A palladium substitutional on aluminum (Pd_Al) in hexagonal V2AlC [P6_3/mmc] was studied in PBEsol on r2SCAN geometries (remark: not checked against measurements), where its dissolution energy of Pd with elemental bulk Pd and Al as reference states equals 0.14 eV.
Within optB86b-vdW on r2SCAN geometries, a beryllium substitutional on nitrogen (Be_N) in cubic HfN [Fm-3m] (remark: not checked against measurements) is found to have a solution energy of Be relative to bulk Be and N2 of 4.61 eV.
Within PBEsol on r2SCAN geometries, Rh on Al's site in Ti2AlN [P63/mmc] (remark: not checked against measurements) is found to have a dissolution energy of Rh with elemental bulk Rh and Al as reference states of 0.00 eV.
A magnesium substitutional on niobium (Mg_Nb) in tetragonal NbAl3 [I4/mmm] (chemical potentials bounded by the elemental phases or spontaneous vacancy formation, competing compounds not considered) was studied in RPBE on r2SCAN geometries (remark: not checked against measurements), where its solution energy of Mg under Nb-rich conditions, relative to bulk Mg equals 2.56 eV and its solution energy of Mg under Al-rich conditions, relative to bulk Mg equals 0.89 eV.
Within HSE06 on r2SCAN geometries, an interstitial Ir atom in a-SiC:H with 42% H (charge +1, Fermi level at the gap centre, ⟨lowest-energy site⟩ averaged over the simulation cells) (remark: not checked against measurements; the glass is a bond-switching model) is found to have a solution energy referenced to the isolated Ir atom of -4.86 eV.
a single Ir interstitial in amorphous sp² BN (charge -1, Fermi level at the gap centre, ⟨lowest-energy site⟩ averaged over the simulation cells) was studied in PBEsol on r2SCAN geometries (remark: not checked against measurements; the glass is a bond-switching model; the glass settled further in some cells), where its formation energy in the Ir-rich limit (bulk Ir reference) equals 2.34 eV and its solution energy referenced to the isolated Ir atom equals -6.04 eV.
Within r2SCAN+rVV10 on rescaled r2SCAN geometries, one H atom captured by the B monovacancy in hexagonal NbB2 [P6/mmm] (H coordination: 1 B, incl. E_f(V_B) vs. elemental B, H source: H2 gas) (remark: not checked against measurements; the real crystal is probably full of vacancies, unlike this ideal one) is found to have a heat of solution without zero-point correction of 1.00 eV and a solution energy including r2SCAN zero-point energy of 1.07 eV.
Zr on Al's site in ScAl [Pm-3m] was studied in PBEsol on r2SCAN geometries (remark: not checked against measurements), where its dissolution energy of Zr with elemental bulk Zr and Al as reference states equals 0.72 eV.